Calculated properties

* bare Rh(111), reaction SiH2Cl* → SiH2* + Cl* (further dissociation; following SiH2Cl2 → SiH2Cl* + Cl*; the grafted Si is bonded to three Rh of the surface), 0.99 nm² cell: r2SCAN+rVV10 (remark: r2SCAN+rVV10's magnetism here may be an artefact) QTAIM (Bader) charge of the reacting Rh atom at the transition state -0.35 e, QTAIM (Bader) charge of the reacting Si atom at the transition state 1.74 e, QTAIM (Bader) charge of the reacting Cl atom at the transition state -0.49 e